Formula; Space group; System; Theory; Remark; Result
La5Co3NbO13; P2_1; temperature: 300; Boltzmann equation in r2SCAN+U; without scattering by spins; "mean phonon thermal conductivity κ_ph at 300 K calculated using r2SCAN with a Hubbard U correction 2.19 W m-1 K-1; lowest directional κ_L at 300 K (r2SCAN+U, phonon BTE) 1.96 W m-1 K-1; ratio of κ_ph along the most conductive direction to that along the least conductive (300 K, Boltzmann equation, r²SCAN+U) 1.26"
CuTa2O6; Pbcn; temperature: 300; Boltzmann equation in r2SCAN+U; without scattering by spins; "mean phonon thermal conductivity κ_ph at 300 K calculated using r2SCAN with a Hubbard U correction 4.94 W m-1 K-1; lowest directional κ_L at 300 K (r2SCAN+U, phonon BTE) 3.47 W m-1 K-1; ratio of κ_ph along the most conductive direction to that along the least conductive (300 K, Boltzmann equation, r²SCAN+U) 1.66"
Ni2SiO4 (nickel(II) orthosilicate); Fd-3m; temperature: 300; Boltzmann equation in r2SCAN+U; without scattering by spins; "mean phonon thermal conductivity κ_ph at 300 K calculated using r2SCAN with a Hubbard U correction 29.1 W m-1 K-1; lowest directional κ_L at 300 K (r2SCAN+U, phonon BTE) 29.09 W m-1 K-1; ratio of κ_ph along the most conductive direction to that along the least conductive (300 K, Boltzmann equation, r²SCAN+U) 1.00"
GeVO3; R-3; temperature: 300; Boltzmann equation in r2SCAN+U; without scattering by spins; "mean phonon thermal conductivity κ_ph at 300 K calculated using r2SCAN with a Hubbard U correction 23.4 W m-1 K-1; lowest directional κ_L at 300 K (r2SCAN+U, phonon BTE) 22.31 W m-1 K-1; ratio of κ_ph along the most conductive direction to that along the least conductive (300 K, Boltzmann equation, r²SCAN+U) 1.07"
NiCr2O7 (nickel(II) dichromate); P6_3/m; temperature: 300; Boltzmann equation in r2SCAN+U; without scattering by spins; "mean phonon thermal conductivity κ_ph at 300 K calculated using r2SCAN with a Hubbard U correction 2.79 W m-1 K-1; lowest directional κ_L at 300 K (r2SCAN+U, phonon BTE) 2.79 W m-1 K-1; ratio of κ_ph along the most conductive direction to that along the least conductive (300 K, Boltzmann equation, r²SCAN+U) 1.00"
Al2TiV2O10; P-1; temperature: 300; Boltzmann equation in r2SCAN+U; -; "mean phonon thermal conductivity κ_ph at 300 K calculated using r2SCAN with a Hubbard U correction 9.20 W m-1 K-1; lowest directional κ_L at 300 K (r2SCAN+U, phonon BTE) 7.40 W m-1 K-1; ratio of κ_ph along the most conductive direction to that along the least conductive (300 K, Boltzmann equation, r²SCAN+U) 1.42; average phonon linewidth-to-frequency ratio at 300 K from the Boltzmann transport equation with r2SCAN+U 1.43 %; relative contribution of phonon coherences to the lattice thermal conductivity at 300 K (BTE, r2SCAN+U) 6.43 %"
Cu2Ta4O11; C2/c; temperature: 300; Boltzmann equation in r2SCAN+U; -; "mean phonon thermal conductivity κ_ph at 300 K calculated using r2SCAN with a Hubbard U correction 2.11 W m-1 K-1; lowest directional κ_L at 300 K (r2SCAN+U, phonon BTE) 1.55 W m-1 K-1; ratio of κ_ph along the most conductive direction to that along the least conductive (300 K, Boltzmann equation, r²SCAN+U) 1.89; mode-averaged phonon linewidth normalized by frequency at 300 K in r2SCAN with a Hubbard U correction 3.6 %; relative contribution of phonon coherences to the lattice thermal conductivity at 300 K (BTE, r2SCAN+U) 31.61 %"
ScCm7Mo6O30; R-3; temperature: 300; Boltzmann equation in r2SCAN+U; without scattering by spins; "mean phonon thermal conductivity κ_ph at 300 K calculated using r2SCAN with a Hubbard U correction 1.36 W m-1 K-1; lowest directional κ_L at 300 K (r2SCAN+U, phonon BTE) 1.30 W m-1 K-1; ratio of κ_ph along the most conductive direction to that along the least conductive (300 K, Boltzmann equation, r²SCAN+U) 1.12"